{"formula": "monoclinic diarsenic tritelluride", "case": "point defect K(As), on the 4i site with 3 Te neighbours at a mean 2.67 Å", "xc": "r²SCAN+rVV10", "r_min(K–Te), charge state q = 0 [Å]": 3.26, "displacement of K from the lattice site in charge state 0 [Å]": 0.62, "r_min(K–As), charge state q = -2 [Å]": 3.16, "displacement of K from the lattice site in charge state -2 [Å]": 0.93}